GGA-PBE gives Na13Hg5 in P-3m1, No. 164 a mass density of 4.20 g/cc, an energy relative to the most stable decomposition products of 25 meV/atom, a cohesive energy of the solid of 0.98 eV atom⁻¹ and a total DOS at the Fermi energy of 0.42 per eV per atom.
r2SCAN+U predicts that CsMnF5 in Immm, No. 71 has a mass density of 4.09 g/cc and an energy relative to the most stable decomposition products of 73 meV/atom.
r²SCAN predicts that Cs2PdClF3 in Amm2, No. 38 has a mass density of 4.21 g/cc, an energy relative to the most stable decomposition products of -11 meV/atom and a cohesive energy of the solid of 3.55 eV atom⁻¹.
r²SCAN predicts that CoGeN2 in Pna21, No. 33 has a mass density of 5.92 g/cc, an energy relative to the most stable decomposition products of 18 meV/atom and a cohesive energy of the solid of 4.63 eV atom⁻¹.